r2SCAN gives KLiN12Zn [#23] an E_form of 0.1 eV atom⁻¹. r2SCAN+rVV10 predicts that Li3Zn2Si2 [P3m1] has a largest principal value of the plasma frequency tensor of 5.26 eV and a difference between the maximum and minimum plasma frequencies of 4.27 eV. r2SCAN, of the electrons alone, at long wavelengths predicts that NaS2Sn [#121] has a n of 2.739 and an optical anisotropy Δn of 0.393. r2SCAN gives cubic titanium trialuminide a density ρ of 3.46 g/cm3, an energy above the convex hull of competing phases of 32 meV atom⁻¹, an atomisation energy per atom of 4.28 eV atom⁻¹ and a Fermi-level density of states of 0.55 per eV per atom. Experiment gives TiAl3 (I4/mmm) a density of 3.4 g/cm³. GW (G0W0@r2SCAN) predicts that Mg3AsCl3 [Pm-3m] (start: r²SCAN) has a calculated band gap of 4.3 eV. r2SCAN predicts that zinc nitride fluoride (Zn2NF) [#26] has a calculated Eg (direct) of 1.68 eV. PBEsol predicts that KO2Ti [#166] has an E_form of -2.4 eV atom⁻¹. r2SCAN gives CsCuO [#62] a net magnetic moment μ of 0.0 μB/atom. r2SCAN, averaged at 300 K gives TiSnO4 [Cmmm] an avg. mh* of 1.716 m_e. Boltzmann equation in PET-MAD, on a structure that the potential relaxed and DFT didn't predicts that ZnCrO4 [Cmcm] (temperature: 300) has a coherence fraction κC/κL at room temperature (MLIP, BTE) of 8 %, a 4ph share of the total scattering rate of heat-carrying phonons at room temperature (phonon BTE with an ML potential) of 8 % and a MLIP-BTE mean free path Λ50 at 50% thermal conductivity accumulation at room temperature of 15.4 nm. r2SCAN gives Rb2Be2Si2O7 [Pnn2] a static dielectric constant of 6. r2SCAN gives F6IrNa3 [#148] an ion-clamped dielectric constant of 2.15.